Calculated properties

r²SCAN+rVV10 predicts that tetragonal YPO4 (100) on top of cubic NbRuSb (110) has a work of separation (WoS) of 1.55 J/m², a shortest interatomic distance across the interface of 2.11 Å and a potential step due to the interface dipole of -0.179 eV.